Simulation summary

With r²SCAN, we obtain for hexagonal V3WN4 (P-6m2) a magnetic moment per atom of 0.0 μB/atom.